Computed values

We ran r2SCAN+rVV10 shifted to the HSE06 gap on K₂CdPuS₄ (No. 10) and found that its zero-frequency electronic refractive index is 2.38, its high-frequency dielectric constant is 5.68, its 589 nm refractive index is 2.23, its long-wavelength Δn is 0.282, its optical anisotropy Δn (589 nm) is 0.190 and its optical absorption edge at 1 μm⁻¹ (direct transitions only) is 1.61 eV.
When Nb₃SBr₇ (No. 156) is calculated with r2SCAN+rVV10 shifted to the HSE06 gap, the zero-frequency electronic refractive index is 2.65, the high-frequency dielectric constant is 7.01, the 589 nm refractive index is 2.76, the long-wavelength Δn is 0.350, the optical anisotropy Δn (589 nm) is 0.810 and the optical absorption edge at 1 μm⁻¹ (direct transitions only) is 1.60 eV.